DFT results

low quartz (SiO₂), substitutional magnesium on the silicon site (Mg_Si), charge -2, atom: O with 1 Si at 1.55 Å and 1 Mg at 1.90 Å, 1.9 Å from the defect by r2SCAN ΔSCF (remark: such values missed their lab check) => ΔBE(O 1s) vs. defect-free bulk -4.33 eV, initial-state component of the oxygen 1s XPS chemical shift, referenced to the defect-free host -4.06 eV, ΔE_B(O 1s) due to final-state effects (vs. the pristine host) -0.27 eV
bare Ir(111) slab, O atom (bonded to Mo, and to Ir of the surface) of intact adsorbed MoO2Cl2, coverage 0.98 per nm² by PBEsol ΔSCF on r2SCAN+rVV10 geometries (remark: not checked against measurements; partly dissociated, with a bond stretched by over 18%; at best metastable, as a reacted form is lower) => O 1s binding energy shift relative to O bonded to Mo in gas-phase MoO₂Cl₂ (work function of the adsorbate-free surface added) -2.92 eV
a-InZnO (In:Zn = 1:2), O atom (of a hydroxyl; neighbours Zn at 1.90 Å (which has 4 O), Zn at 2.05 Å (4 O); H at 1.007 Å; 1.01 Å from the defect) at interstitial H (charge -1; as a hydroxyl; nearest metals Zn at 2.3 Å, Zn at 2.4 Å, Zn at 2.5 Å, In at 2.8 Å and Zn at 3.0 Å) by HSE06 ΔSCF on r2SCAN geometries (remark: a learned potential made the glass; metals trap two of the electrons, and in HSE06 such forms are almost never as stable as charge +1; without the cell's charged background, about 0.2 eV higher per unit of positive charge) => O 1s core-level binding energy shift relative to the O average in the defect-free film 0.64 eV
a-InGaZnO₄ model prepared by cooling at 3 K/ps, O atom (neighbours Ga at 1.83 Å (which has 5 O), In at 2.11 Å (5 O), In at 2.20 Å (6 O)), defect-free, quenched sample 1 by HSE06 ΔSCF on r2SCAN geometries (remark: not checked against measurements; a learned potential made the glass) => O 1s core-level binding energy shift relative to the O average in the defect-free film -0.84 eV
a-ZrO₂/a-Al₂O₃ stack, O atom (bonded to 3 Zr at 2.05 to 2.17 Å; 2.3 Å from the defect's centre; 0.8 Å into the amorphous ZrO2 from the interface) at interstitial H (charge -1; 0.1 Å into the amorphous Al2O3 from the interface) in a stack by HSE06 ΔSCF (remark: atoms' shifts narrowly missed their lab check; one small model of the interface) => ΔBE (O 1s, same atom, with defect minus without) -0.12 eV
GaN/SiO₂ heterostructure formed on the polar surfaces of GaN, O atom (bonded to 3 Si at 1.72 to 1.81 Å; 4.6 Å from the defect's centre; 3.0 Å into the amorphous SiO2 from the interface at the Ga face (0001) of GaN) at an O vacancy (charge +2; 1.2 Å into the amorphous SiO2 from the interface at the Ga face (0001) of GaN) in a stack by HSE06 ΔSCF (remark: atoms' shifts narrowly missed their lab check; one small model of the interface; atoms move off their sites) => O 1s core-level shift with respect to the mean binding energy in the interior of a-SiO₂ without the defect 2.63 eV
amorphous In-Ga-Zn oxide (In:Ga:Zn = 2:1:1), O atom (neighbours Ga at 1.83 Å (which has 3 O), Zn at 1.93 Å (4 O), Zn at 1.99 Å (5 O); 2.6 Å from the defect) at an O vacancy holding one H (charge -1; as H on metal; the missing O was bonded to 2 In and 1 Ga; nearest metals In at 1.9 Å, Ga at 2.1 Å, In at 2.3 Å, Zn at 2.7 Å and Zn at 3.2 Å) by HSE06 ΔSCF on r2SCAN geometries (remark: not checked against measurements; a learned potential made the glass; it may ionize in a larger cell; metals trap two of the electrons, and in HSE06 such forms are almost never as stable as charge +1; without the cell's charged background, about 0.2 eV higher per unit of positive charge) => O 1s core-level binding energy shift relative to the O average in the defect-free film -0.29 eV
Si(100)-(2×1), with one Cl on each dimer atom, O atom (in Cl2MoO2; bonded to Mo, and to Si of the surface) of reacted MoO2Cl2 (turned into Cl3MoO2 (with Cl from the slab, on Si)), coverage 0.85 per nm² by r2SCAN ΔSCF on r2SCAN+rVV10 geometries (remark: not checked against measurements; other products may be lower; less sure, as electrons probably drifted into a level that the hole pulls down) => chemical shift ΔE_b of the oxygen 1s binding energy relative to oxygen bonded to molybdenum in MoO₂Cl₂ vapour -1.81 eV, final-state term of ΔBE(O 1s) vs. gas-phase MoO₂Cl₂ (reference O bonded to Mo) -1.96 eV
amorphous multicomponent oxide with In, Ga and Zn cations in a mole ratio of 2:2:1, O atom (neighbours In at 2.02 Å (which has 5 O), In at 2.06 Å (5 O), In at 2.32 Å (6 O)), defect-free, quenched sample 3 by r2SCAN ΔSCF (remark: not checked against measurements; a learned potential made the glass) => O 1s core-level binding energy shift relative to the O average in the defect-free film -0.15 eV
amorphous multicomponent oxide with In, Ga and Zn cations in a mole ratio of 2:1:2, O atom (neighbours In at 2.05 Å (which has 6 O), In at 2.14 Å (5 O), In at 2.17 Å (4 O); 2.58 Å from the defect) at an O vacancy holding two H (charge 0; as two H on metals; the missing O was bonded to 2 In and 2 Zn; nearest metals In at 2.2 Å, In at 2.2 Å, Zn at 2.6 Å, Zn at 3.1 Å and In at 3.7 Å) by LAK ΔSCF on r2SCAN geometries (remark: not checked against measurements; a learned potential made the glass) => O 1s core-level binding energy shift relative to the O average in the defect-free film -0.78 eV
a-SiO₂/a-InGaZnO₄ stack, O atom (bonded to 1 Ga at 1.97 Å, 2 Zn at 1.98 to 1.99 Å and 1 In at 2.07 Å; 1.0 Å into the amorphous InGaZnO4 from the interface) in a stack by r2SCAN ΔSCF on HSE06 geometries (remark: atoms' shifts narrowly missed their lab check; one small model of the interface) => O 1s CLS vs. mean BE inside a-InGaZnO₄ 0.04 eV
amorphous In-Ga-Zn oxide (In:Ga:Zn = 1:1:2), O atom (neighbours Ga at 1.92 Å (which has 5 O), Zn at 2.04 Å (4 O), Zn at 2.14 Å (4 O), In at 2.19 Å (6 O); 2.29 Å from the defect) at an O vacancy holding one H (charge +1; as H on metal; the missing O was bonded to 1 In, 1 Ga and 2 Zn; nearest metals Zn at 1.6 Å, In at 2.0 Å, Ga at 2.5 Å, Zn at 3.1 Å and Zn at 3.3 Å) by r2SCAN ΔSCF (remark: not checked against measurements; a learned potential made the glass; includes a lasting rearrangement of the glass; without the cell's charged background, about 0.2 eV higher per unit of positive charge) => O 1s core-level binding energy shift relative to the O average in the defect-free film -0.03 eV
Al₂O₃/cation-terminated In₀.₅Ga₀.₅As(001), O atom (bonded to 2 Al at 1.75 Å and 1 In at 2.15 Å; 1.3 Å into the amorphous Al2O3 from the interface) in a stack by HSE06 ΔSCF (remark: atoms' shifts narrowly missed their lab check; one small model of the interface; the alloy is an ordered stand-in) => O 1s CLS vs. mean BE inside a-Al₂O₃ -0.56 eV
a-HfO₂/a-InGaZnO₄ stack, mean line of the regular O atoms inside the amorphous HfO2 in a stack by r2SCAN ΔSCF on HSE06 geometries (remark: one small model of the interface; the band offset between the layers probably has the wrong sign) => O 1s CLS vs. mean BE inside a-InGaZnO₄ -0.70 eV
aminated monoclinic HfO₂(001) with 3.8 × 10¹⁴ cm⁻² bridging NH₂ and 3.8 × 10¹⁴ cm⁻² bridging OH, O atom (in ClMoO2; bonded to Mo) of the adsorbed product of the step N-H* + MoO2Cl2 → N-MoO2Cl* + HCl, coverage 0.95 per nm² by r2SCAN ΔSCF on r2SCAN+rVV10 geometries (remark: not checked against measurements; the surface is metastable, as it has a lower form; the product may have lower forms) => chemical shift ΔE_b of the oxygen 1s binding energy relative to oxygen bonded to molybdenum in MoO₂Cl₂ vapour -3.23 eV, initial-state O 1s chemical shift referenced to Mo-bonded O in the free MoO₂Cl₂ molecule -1.62 eV, final-state term of ΔBE(O 1s) vs. gas-phase MoO₂Cl₂ (reference O bonded to Mo) -1.61 eV
junction of amorphous HfO₂ and amorphous SiO₂ between TiN(001) slabs with its oxygen content raised by 1.7 atoms per square nanometer, O atom (bonded to 4 Hf at 2.08 to 2.49 Å; 3.6 Å from the defect's centre; 4.1 Å into the amorphous HfO2 from the electrode's outer plane) at interstitial N (2.1 Å into the amorphous HfO2 from the electrode's outer plane) in a stack by r2SCAN ΔSCF (remark: atoms' shifts narrowly missed their lab check; one small model of the interface; includes a wider rearrangement of the stack) => ΔBE (O 1s, same atom, with defect minus without) -0.48 eV
a-InZnO (In:Zn = 5:1), O atom (neighbours In at 2.04 Å (which has 5 O), In at 2.05 Å (5 O), In at 2.09 Å (4 O); 2.63 Å from the defect) at interstitial H (charge -1; as H on metal; nearest metals In at 1.9 Å, In at 2.3 Å, Zn at 2.6 Å, Zn at 2.9 Å and In at 3.2 Å) by r2SCAN ΔSCF (remark: not checked against measurements; a learned potential made the glass; usually not the lowest form at this charge; without the cell's charged background, about 0.2 eV higher per unit of positive charge) => O 1s core-level binding energy shift relative to the O average in the defect-free film -0.30 eV
alpha-Al₂O₃, complex formed by substitutional carbon on the aluminum site and substitutional gallium on the aluminum site (C_Al–Ga_Al), charge +1, atom: O with 1 C at 1.30 Å and 1 Al at 2.00 Å, 1.3 Å from the defect by HSE06 ΔSCF on r2SCAN geometries (remark: such values missed their lab check) => ΔBE(O 1s) vs. defect-free bulk 2.80 eV
amorphous multicomponent oxide with In, Ga and Zn cations in a mole ratio of 1:3:6, O atom (neighbours Ga at 1.87 Å (which has 4 O), Zn at 1.90 Å (4 O), Zn at 1.95 Å (4 O), Zn at 2.21 Å (4 O)), defect-free, quenched sample 3 by LAK ΔSCF on r2SCAN geometries (remark: not checked against measurements; a learned potential made the glass) => O 1s core-level binding energy shift relative to the O average in the defect-free film 0.15 eV
orthorhombic Hf₀.₅Zr₀.₅O₂(100) film on an amorphous SiO₂ substrate, O atom (bonded to 2 Zr at 2.04 to 2.25 Å and 2 Hf at 2.24 to 2.28 Å; 2.3 Å from the defect's centre; 2.4 Å into the orthorhombic Hf0.5Zr0.5O2 from the interface) at an O vacancy (charge 0; 3.0 Å into the orthorhombic Hf0.5Zr0.5O2 from the interface) in a stack by HSE06 ΔSCF (remark: atoms' shifts narrowly missed their lab check; one small model of the interface; the alloy is an ordered stand-in) => core-level O 1s binding-energy shift (relative to the mean line inside the orthorhombic Hf0.5Zr0.5O2 without the defect) 0.22 eV
(001) silicon with HfO₂ over an interlayer of SiO₂, O atom (bonded to 2 Si at 1.63 to 1.64 Å with an angle of 158°; 2.6 Å from the defect's centre; 0.1 Å into the Si from the Si/SiO2 interface at the channel's upper face) at interstitial H (charge 0; spin moment 1 μB; 0.2 Å into the Si from the Si/SiO2 interface at the channel's upper face) in a stack by HSE06 ΔSCF (remark: atoms' shifts narrowly missed their lab check; one small model of the interface; the mean of any spin-split line) => ΔBE (O 1s, same atom, with defect minus without) 0.14 eV
SiO₂/Si(001) (model 3), O atom (bonded to 2 Si at 1.62 Å with an angle of 135°; 2.0 Å from the defect's centre; 3.0 Å into the amorphous SiO2 from the interface) at a Si dangling bond (backed by three O) with added F (charge 0; 3.9 Å into the amorphous SiO2 from the interface) in a stack by r2SCAN ΔSCF on HSE06 geometries (remark: atoms' shifts narrowly missed their lab check; one small model of the interface) => ΔBE (O 1s, same atom, with defect minus without) 0.27 eV
Ru(0001) with 1 ML of H in fcc sites, O atom (in HO4Ru; bonded to Ru; one of 2 alike) of reacted RuO4 (turned into HO4Ru (with H from the slab, on Ru)), coverage 0.99 per nm² by RPBE ΔSCF on r2SCAN+rVV10 geometries (remark: not checked against measurements; other products may be lower) => O 1s binding energy shift relative to O bonded to Ru in gas-phase RuO₄ (work function of the adsorbate-free surface added) -4.96 eV
monoclinic HfO2(001) between Ti3AlC(001) electrodes, O atom (bonded to 3 Hf at 1.99 to 2.12 Å; 3.0 Å from the defect's centre; 4.3 Å into the monoclinic HfO2(001) from the electrode's outer plane) at Al on Hf's site (2.8 Å into the monoclinic HfO2(001) from the electrode's outer plane) in a stack by LAK ΔSCF on r2SCAN geometries (remark: atoms' shifts narrowly missed their lab check; one small model of the interface; the stack's own moments are left out; the shift's zero is unsure by a few tenths of an eV) => O 1s BE shift (zero at the mean line of defect-free monoclinic HfO₂(001), 3–5.5 Å from the metal) -0.48 eV